Calculated properties

HfO2 (amorphous, 6.7 surface OH per nm²), N atom (bonded to O and Co) of intact adsorbed Co(CO)3(NO), 0.84 nm⁻² coverage; r2SCAN+rVV10 (remark: one small patch, and a learned potential made the glass); nitrogen–oxygen bond length: 1.14 Å; nitrogen–cobalt bond length: 1.65 Å; vertical offset Δz from the highest non-H atom of the pre-adsorption surface: -0.1 Å